DFT results

Co2ZrB2 (I4/mmm, No. 139) by DFT (r2SCAN) → B–B nearest-neighbor distance 2.04 Å, Co–B nearest-neighbor distance 2.06 Å, Zr–B nearest-neighbor distance 2.65 Å
Cu2ZrSc3 (P4/mmm, No. 123) by DFT (r2SCAN) → avg. Bader charge (Sc) 1.35 e, avg. Bader charge (Zr) -0.85 e, avg. Bader charge (Cu) -1.59 e